Calculated properties

With RPBE, we obtain for cubic V₄GeS₈ [F-43m] a density of states within about 0.4 eV of the Fermi energy of 0.451 states/eV per atom, a spin polarization P close to the Fermi level of -26.58 % and a maximum site-projected spin moment of 0.925 μ_B. Experimentally, it has an ordered moment of 0.5 μB (for V, neutron diffraction).
Calculations on monoclinic Ni₅Ge₃ [C2/c] (-1% biaxial strain in the (100) plane) with PBEsol yield a density of states within about 0.4 eV of the Fermi energy of 0.521 states/eV per atom, a strain-induced change in total energy of 2.255 meV atom⁻¹ and an average in-plane stress (σ_xx + σ_yy)/2 (tensile > 0) of -2.862 GPa.
Calculations on monoclinic ordered Hf₀.₅Ti₀.₅MoSi₄ [Pm] (+1.6% biaxial strain in the (100) plane, other dimensions held) with PBEsol yield a density of states within about 0.4 eV of the Fermi energy of 0.429 states/eV per atom, a strain-induced change in total energy of 7.955 meV atom⁻¹ and an average in-plane stress (σ_xx + σ_yy)/2 (tensile > 0) of 5.284 GPa.
With LDA, we obtain for orthorhombic PtNi₃Si₄ [Pmc2₁] a density of states within about 0.4 eV of the Fermi energy of 0.276 states/eV per atom.
Calculations on monoclinic ordered Ta₀.₂₅Nb₀.₇₅Se₂ [P2/m] (-0.75% uniaxial strain along [100]) with GFN1-xTB (tight binding) yield a density of states within about 0.4 eV of the Fermi energy of 1.242 states/eV per atom, a strain-induced change in total energy of 0.394 meV atom⁻¹ and a uniaxial normal stress (compression negative) of -0.774 GPa.
With PBE, we obtain for CoFe [Pm-3m] (remark: doubtful: the cells may differ in a second way, such as a distortion that only some of them made, so their differences needn't come from the stated change) a density of states within about 0.4 eV of the Fermi energy of 0.702 states/eV per atom, a spin polarization P close to the Fermi level of -54.40 % and a maximum site-projected spin moment of 2.727 μ_B. Experimentally, it has an ordered moment of 2.9 μB (for Fe, ordered alloy, neutron diffraction and magnetometer).
With r²SCAN, we obtain for trigonal Mn₅Pd [P-3m1] a density of states within about 0.4 eV of the Fermi energy of 1.275 states/eV per atom.
With LDA, we obtain for orthorhombic PtCu₃Al₈ [C222] (+0.75% biaxial strain in the (001) plane) a density of states within about 0.4 eV of the Fermi energy of 0.378 states/eV per atom.
With r²SCAN, we obtain for TaNbN2 [P3m1] (at 2.5 GPa) a density of states within about 0.4 eV of the Fermi energy of 0.267 states/eV per atom.
Calculations on monoclinic NbO₂ [C2/m] (+2.25% biaxial strain in the (001) plane) with WC (remark: doubtful: the average over energy may be far from the value at the Fermi level itself, and can even change the other way) yield a density of states within about 0.4 eV of the Fermi energy of 0.336 states/eV per atom.
Calculations on La-123 (Ba₂LaCu₃O₇) with PBEsol yield a density of states within about 0.4 eV of the Fermi energy of 0.427 states/eV per atom.
Calculations on hexagonal MnB₂ [P6/mmm] (+3% biaxial strain in the (0001) plane) with PBEsol yield a density of states within about 0.4 eV of the Fermi energy of 0.252 states/eV per atom, a maximum site-projected spin moment of 2.177 μ_B, a strain-induced change in total energy of 25.69 meV atom⁻¹ and an average in-plane stress (σ_xx + σ_yy)/2 (tensile > 0) of 17.89 GPa. Experiment gives unstrained MnB2 (P6/mmm) an ordered moment of 2.6 μB (for Mn, 77 K).
Calculations on rhombohedral LuAu₃Al₇ [R-3c] with PBEsol+U yield a density of states within about 0.4 eV of the Fermi energy of 0.197 states/eV per atom.
Calculations on trigonal MoReS₃Se [P3m1] with LDA yield a density of states within about 0.4 eV of the Fermi energy of 0.444 states/eV per atom and a maximum site-projected spin moment of 0.000 μ_B.
Calculations on trigonal Ti₂Pt₃Se₁₀ [P-3m1] (-1.2% biaxial strain in the (0001) plane) with GFN1-xTB (tight binding) yield a density of states within about 0.4 eV of the Fermi energy of 0.848 states/eV per atom, a strain-induced change in total energy of 1.509 meV atom⁻¹ and an average in-plane stress (σ_xx + σ_yy)/2 (tensile > 0) of -0.890 GPa.
With PBE+D3(BJ), we obtain for trigonal B₂NP [P3m1] (at 3 GPa) a density of states within about 0.4 eV of the Fermi energy of 0.215 states/eV per atom.
With PBE+D3(BJ), we obtain for tetragonal CdSn₅O₆ [P4mm] (on the lattice of MgSn5O6) a density of states within about 0.4 eV of the Fermi energy of 0.149 states/eV per atom.
With r2SCAN+rVV10, we obtain for hexagonal Zr₅CuSn₃ [P6₃/mcm] a density of states within about 0.4 eV of the Fermi energy of 0.739 states/eV per atom.
With r2SCAN+rVV10, we obtain for orthorhombic Si₅C₇ [Amm2] (at 1 GPa) a density of states within about 0.4 eV of the Fermi energy of 0.226 states/eV per atom.
Calculations on hexagonal Y₅Pb₃ [P6₃/mcm] with WC yield a density of states within about 0.4 eV of the Fermi energy of 0.683 states/eV per atom.
With r²SCAN, we obtain for rhombohedral Pd₂Ni₅ [R-3m] (spins ferromagnetic) (remark: doubtful: the average over energy may be far from the value at the Fermi level itself, and can even change the other way) a density of states within about 0.4 eV of the Fermi energy of 1.151 states/eV per atom.
Calculations on monoclinic NbTi₃O₈ [P2/m] with r²SCAN (remark: doubtful) yield a density of states within about 0.4 eV of the Fermi energy of 0.316 states/eV per atom.
Calculations on trigonal Ge₂SbGaTe₅ [P3m1] (P3m1 order with 30% unlike pairs) with rVV10 yield a density of states within about 0.4 eV of the Fermi energy of 0.389 states/eV per atom and an energy measured from that of the P3m1 ordering with an unlike-pair fraction of 20% of -3.203 meV atom⁻¹.
Calculations on rhombohedral Ti₈C₅ [R-3m] (-1.5% biaxial strain in the (0001) plane) with r²SCAN yield a density of states within about 0.4 eV of the Fermi energy of 0.464 states/eV per atom, a strain-induced change in total energy of 8.239 meV atom⁻¹ and an average in-plane stress (σ_xx + σ_yy)/2 (tensile > 0) of -7.020 GPa.
With PBE+rVV10L, we obtain for trigonal ordered Ge₀.₅SiSn₀.₅C [P3m1] (+0.75% biaxial strain in the (0001) plane) a density of states within about 0.4 eV of the Fermi energy of 0.107 states/eV per atom.
With PBEsol, we obtain for Cr2MnAs3 [P-3m1] (remark: doubtful: the run may have ended in a false, metastable or unconverged electronic or spin state) a density of states within about 0.4 eV of the Fermi energy of 1.198 states/eV per atom, a spin polarization P close to the Fermi level of 0.47 % and a maximum site-projected spin moment of 2.281 μ_B.
Calculations on trigonal HfTa₂NbN₄ [P3m1] (P3m1 order with 10% unlike pairs) with PBEsol yield a density of states within about 0.4 eV of the Fermi energy of 0.242 states/eV per atom and an energy measured from that of the P3m1 ordering with an unlike-pair fraction of 20% of 9.269 meV atom⁻¹.
With PBE, we obtain for hexagonal V₃WS₄Se₄ [P-6m2] a density of states within about 0.4 eV of the Fermi energy of 0.349 states/eV per atom, a spin polarization P close to the Fermi level of -13.92 % and a maximum site-projected spin moment of 1.016 μ_B.
With BLYP, we obtain for monoclinic TiTa₂NbO₈ [C2/m] (on the lattice of TiV2NbO8) a density of states within about 0.4 eV of the Fermi energy of 0.542 states/eV per atom.
With LDA, we obtain for trigonal ordered WSe₁.₂₅Te₀.₇₅ [P3m1] (on the lattice of Pt4Se5Te3) a density of states within about 0.4 eV of the Fermi energy of 1.034 states/eV per atom.
With r²SCAN, we obtain for orthorhombic AsTaO₂Se₂ [Cmmm] a density of states within about 0.4 eV of the Fermi energy of 0.106 states/eV per atom.
Calculations on rhombohedral Ga₅AlN₃Sb₃ [R3] with PBE yield a density of states within about 0.4 eV of the Fermi energy of 0.297 states/eV per atom.